{"formula": "Ru(0001) surface with a 1/4 ML p(2×2) oxygen adlayer in hcp hollow sites", "case": "Si atom (bonded to 2 N and 2 C) of intact adsorbed SiMe2(NMe2)2, surface coverage 0.99 nm⁻²", "xc": "r2SCAN+rVV10", "silicon–nitrogen bond length [Å]": 1.75, "smallest bonded Si–C distance [Å]": 1.86, "d_max(Si–C) [Å]": 1.87, "z − z(top heavy atom of the adsorbate-free surface) [Å]": 3.2}
{"formula": "substitutional chlorine impurity (Cl_O) in low-density (4.75 g cm⁻³) amorphous InGaZnO4", "case": "parent site O, CN = 3: Zn (2.06 Å), In (2.07 Å), In (2.09 Å)", "xc": "HSE06 (relaxed in HSE06)", "remark": "a learned potential made the glass; not checked against measurements; one site in one model; the ion has left its site, so it's more like an interstitial near a neutral vacancy", "(+/-) thermodynamic transition level below the conduction band edge [eV]": 0.07}
{"formula": "the gas-phase dissociation InMeI⁺ → InI + CH3⁺", "xc": "ωB97M-V//ωB97X-D3(BJ)", "remark": "not checked against measurements", "D(0 K) [eV]": 3.77}
{"formula": "Zr6PtSb2", "sg": "#189", "case": "r2SCAN lattice parameters and atomic positions", "xc": "LAK", "mean Fermi velocity vF [×10⁵ m/s]": 3.96}
{"formula": "w-aluminum nitride", "case": "N(i)–H(i) center, charge -2, Cs symmetry, local vibrational mode: the 3rd highest of 4", "xc": "DFT-r2SCAN", "harmonic frequency ω [cm-1]": 1200, "harmonic mode frequency ω (72-site supercell, Brillouin zone sampled at one point) [cm-1]": 1198}
{"formula": "amorphous HfO2 and amorphous SiO2 between TiN(001) electrodes with 1.7 more O per nm²", "case": "N atom (bonded to 1 Ti at 1.91 Å and 2 Hf at 1.96 to 2.07 Å; 0.1 Å from the defect's centre; 2.0 Å into the amorphous HfO2 from the electrode's outer plane) at an O vacancy (2.1 Å into the amorphous HfO2 from the electrode's outer plane) in a stack", "xc": "LAK ΔSCF on r2SCAN geometries", "remark": "atoms' shifts narrowly missed their lab check; one small model of the interface; includes a wider rearrangement of the stack; atoms move off their sites", "Fermi-level-referenced N 1s binding energy (calibrated with one measured line) [eV]": 395.69, "N 1s BE shift vs. the mean BE inside the defect-free electrode [eV]": -1.42}
{"formula": "second intermediate in the aqueous cleavage of the Nb-N bond of NbO(OH)2-NHNbO(OH)2 (a cluster model of the oxidised surface of a nitride of Nb) by H3PO4", "case": "3 further explicit waters, etchant at 1 mol/L, a path on which the metal first binds the new group; at this point: with the bond whole and a new group other than water on the metal", "xc": "B3LYP-D4/C-PCM", "Nb–N distance to the leaving group [Å]": 2.230}
{"formula": "silicon-I", "case": "V(Si)–N(Si) center, charge 0, spin 1/2, about Cs symmetry, nucleus: Si with 4 Si at 2.36 Å, 3.8 Å from the atom with the most spin", "xc": "PBEsol on HSE06 geometries", "Voronoi atomic spin population ρ [electrons]": 0.036}
{"formula": "reaction Mo(cyclo[CCHCHCHCH])(Cp)* → Mo(Cp)* + cyclo[CCHCHCHCH]* on Mo(110)", "xc": "rev-vdW-DF2", "breaking Mo-C bond distance at the TS [Å]": 3.71, "abs(ν_imag) at the TS, rigid slab [cm-1]": 13, "total net Bader charge of the adsorbed species in the TS geometry [e]": -0.84, "E_ZPE(TS) − E_ZPE(IS) [eV]": 0.05}
{"formula": "the reaction N2* → 2 N* on Si-terminated NbSi2(10-12)", "xc": "harmonic transition-state theory on RPBE//rev-vdW-DF2", "log10 kf(200 °C) in s⁻¹": 1.0, "log10 kf(300 °C) in s⁻¹": 2.9, "log10 kf(400 °C) in s⁻¹": 4.1, "log10 γ at 300 °C, γ = reaction probability per gas-surface collision": -12.6}
{"formula": "aqueous cleavage of the Si-O bond of SiF-O at a corner of the cage Si4O6, whose other corners bear H (a cluster model of SiO2) by acid hydrolysis with H3O⁺", "case": "explicit solvation by 3 further H2O, 1 mol dm⁻³ etchant, by an associative mechanism", "xc": "LC-ωPBE-D3(BJ)/SMD//B3LYP-D4", "remark": "this method missed its lab check; probably too high, as the hydronium must stay beside the bond", "Int3 adduct free energy vs. free reactants (25 °C) [kJ mol⁻¹]": 50.4, "G_rel of the 4th TS (Si–O bond-breaking step, 25 °C, separated reactants as reference) [kJ mol⁻¹]": 55.2, "G_rel of the product complex (25 °C, reference: infinitely separated reactants) [kJ mol⁻¹]": -30.4}
{"formula": "hydroxylated α-Al2O3(0001), with 15.3 bridging OH per nm²", "case": "O atom (in a molecule with no bond to the surface; bonded to C; accepting 2 H bonds from O) of intact adsorbed acetylacetone (enol), coverage 0.73 per nm²", "xc": "HSE06 ΔSCF on r2SCAN+rVV10 geometries", "remark": "less sure, as electrons probably drifted into a level that the hole pulls down", "BE(O 1s) relative to E_vac of the surface prior to adsorption (single-line experimental calibration) [eV]": 536.43, "XPS chemical shift of O 1s from the substrate component [eV]": 2.28}